Calculated properties

With HSE06 on r2SCAN geometries, we obtain for an O atom (of a hydroxyl; neighbours Ga at 1.88 Å (which has 4 O), In at 2.15 Å (5 O); H at 0.993 Å; 0.99 Å from the defect) at an O vacancy holding two H (charge +2; as one H on metal and a hydroxyl; the missing O was bonded to 2 In and 2 Zn; nearest metals Zn at 1.9 Å, Zn at 2.0 Å, In at 2.3 Å, In at 2.7 Å and Ga at 3.5 Å) in low-density amorphous InGaZnO4 (5.24 g/cm³) (remark: such values missed their lab check; a learned potential made the glass) a NQCC C_Q for ¹⁷O of 6.08 MHz and a quadrupolar asymmetry parameter ηQ of 0.74.